Calculated properties

r2SCAN gives diopside (calcium magnesium metasilicate) (C2/c, #15) a root mean square displacement (RMSD) of Ca along the crystallographic a axis at 298 K of 0.100 Å, a u_rms(Ca) along b at 298 K of 0.073 Å, a 298 K rms displacement ⟨u_c²⟩^(1/2) of calcium atoms of 0.081 Å, a root mean square displacement (RMSD) of Mg along the crystallographic a axis at 298 K of 0.073 Å, a u_rms(Mg) along b at 298 K of 0.072 Å and a 298 K rms displacement ⟨u_c²⟩^(1/2) of magnesium atoms of 0.067 Å.
r²SCAN+U gives BaMnO₇P₂ (P1̄, #2) (remark: has imaginary modes) a softest phonon mode frequency (negative if unstable) of -17 1/cm, a high-frequency edge of the phonon DOS of 1251 1/cm and a zone-center wavenumber ν_LO of the highest longitudinal mode of 1251 1/cm.
r²SCAN+rVV10 and r²SCAN gives Ga₂GeNa₂Se₆ (Fdd2, #43) an average LO phonon energy of 22 meV.
r2SCAN gives Ru₂Sm (P6₃/mmc, #194) (remark: without LO-TO splitting) a top zone-centre optical mode of 234 1/cm.
r²SCAN+rVV10 gives ordered Ga₀.₇₅Al₀.₂₅Sb (P4̄3m, #215) a vibrational Helmholtz free energy at 50 K of 29 meV/atom, a vibrational Helmholtz free energy at 100 K of 24 meV/atom, a vibrational Helmholtz free energy at 200 K of 2 meV/atom, a vibrational Helmholtz free energy at 298 K of -31 meV/atom, a vibrational Helmholtz free energy at 600 K of -174 meV/atom and a vibrational Helmholtz free energy at 1000 K of -423 meV/atom.
r²SCAN and HSE06 predicts that Ca₃LiO₆Os (R3̄c, #167) has an electronic dielectric constant of 4.16, an ionic contribution to the dielectric constant of 10.8, a refractive index of 2.04, a Δn of 0.000, a normal-incidence reflectivity from ε_∞ of 0.117 and an electronic polarisability of 16.3 Å³ per formula unit.
r2SCAN gives Co₄Ga₅Mn (P4/mmm, #123) a high-frequency edge of the phonon DOS of 283 1/cm, a DOS-weighted average phonon frequency ω_av of 188 1/cm, a Debye temp. (from avg. phonon frequency) of 360 K, a width of the largest phonon bandgap of 0 1/cm, a zero-point energy correction of 34.9 meV/atom and a specific heat c_v at 298 K of 0.363 J/(g K).
r²SCAN+SOC predicts that electrons in K₃LiNa₂O₆Te (Cc, #9) has a thermoelectric power (TEP) at 900 K with doping of 1e+18 per cubic centimetre of -539 uV/K, a thermoelectric power (TEP) at 900 K with doping of 1e+19 per cubic centimetre of -343 uV/K and a thermoelectric power (TEP) at 900 K with doping of 1e+20 per cubic centimetre of -160 uV/K.
r2SCAN predicts that InPdPt₂ (P4/mmm, #123) has a temperature coefficient of resistivity at 300 K of 0.34 % per K, a resistivity ρ at T = 77 K of 3.9 uOhm cm, a lowest 8 nm nanowire resistivity among the three axes at 300 K of 31 uOhm cm, an electronic mean free path λ at T = 300 K weighted by contribution to the current of 6.4 nm, a Drude lifetime τ_D at T = 300 K of 10 fs and an electronic part of the thermal conductivity at 300 K derived from the electrical resistivity via the W–F law of 38 W/(m·K).
r²SCAN+rVV10 and r²SCAN gives Cs4Au6S5 (P31m) a Raman shift Δν̃ of the most intense peak of 133 1/cm, an area percentage of the strongest Raman peak of 15, a scattering efficiency of the strongest Raman line of 120 ×10⁻⁹ per cm per sr, a differential Raman cross section per unit volume summed over all lines of 790 ×10⁻⁹ per cm per sr and a Tr(ε_∞)/3 of 4.40.
r2SCAN gives B₂Ba₂CaO₆ (C2/m, #12) (at 600 K) a lattice contribution to the thermal conductivity parallel to a of 1.7 W/(m·K), a b-direction phonon thermal conductivity k_ph of 1.4 W/(m·K) and a phonon thermal conductivity parallel to c of 1.1 W/(m·K).
r²SCAN+U predicts that Mg14CoMnO16 (P4/mmm) (at 600 K) has a frequency ω at which the normalized cumulative κ_L reaches 50% of 100 1/cm and a frequency ω at which the normalized cumulative κ_L reaches 90% of 320 1/cm.